FePdSb4 (P21/c), (001) surface, 6.4 Å film by r²SCAN (remark: doubtful: it includes the strain energy of another functional's geometry) => γ_surf 0.45 J m⁻²
Hf₃Ti₂Ge₃ (P6₃/mcm, hexagonal), point defect Ga(Ge), 1 in 12 by r²SCAN => electronic density of states near the Fermi level (within about 0.4 eV) 0.515 states/eV per atom
BaCuCrTe₃(010) surface (P2₁/m, monoclinic), 8.4 Å film by PBEsol => largest single-site spin moment (m_max) 3.123 μB
TiIn₃(100) surface (I4/mmm, tetragonal), 4.2 Å film by LDA => theoretical bandgap 0.00 eV
NbRh2Al3 (P4/mmm), (110) surface, 6.2 Å film by rev-vdW-DF2 => electronic density of states near the Fermi level (within about 0.2 eV) 0.752 states/eV per atom
Hf₆NiTe₂ (P31m, trigonal), neutral point defect Teᵢ, 27-atom cell by r2SCAN+rVV10 => electronic density of states near the Fermi level (within about 0.4 eV) 0.671 states/eV per atom
Ti₃NbMo₅ (Imm2, orthorhombic) by PET-MAD-S 1.6 (machine-learned potential) => mean atomic volume 16.2 A^3/atom
Ta₂NbO₆ (P4₂/mnm, tetragonal), neutral point defect V(Ta), 36-atom cell by r²SCAN => electronic density of states near the Fermi level (within about 0.4 eV) 0.233 states/eV per atom
Au₂Sb(0001) surface (P6₃/mmc, hexagonal), 17.1 Å film by r²SCAN => electronic density of states near the Fermi level (within about 0.2 eV) 0.454 states/eV per atom
MgHg₂STeSe (Cm, monoclinic) by r2SCAN-L => E_form -0.53 eV per atom
CdSnZnO₃ (P2₁/m, monoclinic), neutral point defect Zn(Cd), 24-atom cell, from the pure elements by r2SCAN+D3(BJ)-ATM => formation energy E_f 0.11 eV
Y₂Hf₂Ir₃(101̄1) surface (R3̄m, rhombohedral), 3.9 Å film by MACE-MPA-0 (machine-learned potential) => γ_surf 1.43 J m⁻²
Pt3O4 (Pm-3n), (111) surface, 4.8 Å film by PBEsol => γ_surf 1.76 J m⁻²
KSrRhH₆(110) surface (F4̄3m, cubic), 5.4 Å film by HSE06 => ionization potential 5.63 eV
ScMnGe(001) surface (I4/mmm, tetragonal), 13.4 Å film by HSE06 => theoretical bandgap 0.00 eV
Ti₆ZnBi (P6̄m2, hexagonal), point defect Ag(Bi), 1 in 6 by r2SCAN+SOC (remark: doubtful: it includes the strain energy of another functional's geometry) => ΔE_sub 0.80 eV
PdNi2B (Cmcm), (001) surface, 10.0 Å film by r²SCAN => γ_surf 2.20 J m⁻²
K₂VCl₃F(010) surface (Immm, orthorhombic), 12.2 Å film by r²SCAN (remark: not the ground state) => magnetic moment per atom 0.43 μ_B/atom
NbV₆Mo₂(001) surface (C2/m, monoclinic), 8.7 Å film by PBEsol => work function Φ 3.78 eV
V3C (Pmmn), (100) surface, 8.3 Å film by r²SCAN (remark: doubtful) => largest single-site spin moment (m_max) 1.339 μB
YH₆Cu₃O₆Cl₃ (P3̄m1, trigonal), point defect S(Cl) (14-fold site), 1 in 6 by r²SCAN (remark: not the ground state; doubtful) => largest single-site spin moment (m_max) 0.699 μB
Mg₂YPd₅ (I4/mmm, tetragonal), point defect Sn(Mg), 1 in 8 by PBEsol => electronic density of states near the Fermi level (within about 0.4 eV) 0.333 states/eV per atom
ZrRhNiIn (F4̄3m, cubic), point defect Ga(In), 1 in 8 by r2SCAN+rVV10 => ΔE_sub -0.26 eV
RuBr3 (P63/mcm), neutral Cu interstitial, 24-atom cell, Ru-rich by rVV10 => formation energy E_f 0.29 eV
TiTaW₆ (P4/mmm, tetragonal) by HISS => electronic density of states near the Fermi level (within about 0.4 eV) 0.513 states/eV per atom
CoPt₆Ni₅(010) surface (Cmmm, orthorhombic), 5.7 Å film by r²SCAN => work function Φ 5.23 eV
ScInAl(112̄0) surface (P6̄m2, hexagonal), 9.3 Å film by r²SCAN => work function Φ 4.14 eV
Pb₅S₃Te₂(010) surface (R3̄m, rhombohedral), 4.3 Å film by HSE06 (remark: doubtful: it includes the strain energy of another functional's geometry) => γ_surf 0.15 J m⁻²
Hf4NiGe (I422), neutral Hf-on-Ni antisite, 24-atom cell, from the pure elements by HSE06 (remark: doubtful: it includes the strain energy of another functional's geometry) => formation energy E_f 2.24 eV
InGaPAs(010) surface (Pmm2, orthorhombic), 10.2 Å film by HSE06 => theoretical bandgap 1.30 eV
MgPb₃Te₂SSe (P1, triclinic) by PBEsol => mean atomic volume 28.0 A^3/atom
Fe2Zr2CSi2 (C2/m), (100) surface, 11.9 Å film by PBEsol+DMFT => theoretical bandgap 0.00 eV